When Ru at the Σ13 symmetric tilt grain boundary of fcc Cu with boundary plane (320) and tilt axis [001] (1 solute atom per 0.69 nm²) is calculated with DFT-PBEsol (remark: the same calculation in r2SCAN missed its lab check), the lowest segregation energy, referenced to a substitutional site in bulk Cu (negative values favour segregation) is -0.16 eV.